Q: What does vdW-DF-cx give for Pt5In (P-62m) (+0.8% biaxial strain in the (0001) plane)?
A: The density of states within about 0.2 eV of the Fermi level is 1.087 states/eV per atom, the energy relative to the unstrained cell is 1.679 meV/atom and the mean in-plane stress, positive in tension is 2.151 GPa.

Task: estimate the DFT-PBEsol result for CaLa2Ga3 (P4/mmm) (-2.4% uniaxial strain along [001]).
Answer: density of states within about 0.2 eV of the Fermi level 0.787 states/eV per atom, energy relative to the unstrained cell 0.949 meV/atom and uniaxial stress, positive in tension -0.635 GPa

Q: What does DFT-PBEsol give for Ba4Cu (Pm-3m) (on the lattice of Ba4Pt)?
A: The density of states within about 0.2 eV of the Fermi level is 1.208 states/eV per atom, the Drude plasma energy (mean over directions) is 2.038 eV and the resistivity times mean free path, ρλ (mean over directions) is 36.23 10⁻¹⁶ Ω m².

Task: estimate the DFT-r2SCAN result for TaP2 (P6/mmm).
Answer: density of states within about 0.2 eV of the Fermi level 0.600 states/eV per atom and mean Fermi velocity 6.903 10⁵ m/s

Q: What does DFT-PBEsol give for RuCoAl (Cmcm) (-0.8% biaxial strain in the (001) plane)?
A: The density of states within about 0.2 eV of the Fermi level is 0.928 states/eV per atom, the spin polarisation near the Fermi level is -13.37 %, the largest spin moment on one atom is 1.509 μB, the energy relative to the unstrained cell is 2.216 meV/atom and the mean in-plane stress, positive in tension is -3.437 GPa.

Q: What does DFT-HSE06 give for orthorhombic RuB2?
A: The density of states within about 0.2 eV of the Fermi level is 0.124 states/eV per atom.

Q: What does DFT-HSE06 give for TiMoSi2 (Pmm2)?
A: The density of states within about 0.2 eV of the Fermi level is 0.330 states/eV per atom and the mean Fermi velocity is 6.909 10⁵ m/s.

Q: What does DFT-r2SCAN give for TiCr2 (Fd-3m) (+0.5% uniaxial strain along [111])?
A: The density of states within about 0.2 eV of the Fermi level is 0.482 states/eV per atom, the energy relative to the unstrained cell is 0.241 meV/atom and the uniaxial stress, positive in tension is 1.156 GPa.

Q: What does DFT-r2SCAN give for W3Ru5 (P-6m2)?
A: The density of states within about 0.2 eV of the Fermi level is 0.864 states/eV per atom.

Q: What does optB86b-vdW give for PdAuNiSn2 (P3m1)?
A: The density of states within about 0.2 eV of the Fermi level is 0.420 states/eV per atom.

Q: What does DFT (LDA) give for MoSbBi (I4/mmm) (+1.5% biaxial strain in the (001) plane) (remark: doubtful)?
A: The density of states within about 0.2 eV of the Fermi level is 0.577 states/eV per atom.

Q: What does HSE12 give for VCrC (P3m1)?
A: The density of states within about 0.2 eV of the Fermi level is 0.341 states/eV per atom and the mean Fermi velocity is 5.535 10⁵ m/s.